DFT results

Calculations on Pd2Si (P-62m) (-2.4% uniaxial strain along [1-100]) with DFT (PBEsol) yield a computed band-gap energy of 0.00 eV. Measurements on unstrained Pd2Si (P-62m) find a band gap of 0 eV (a metal, no gap).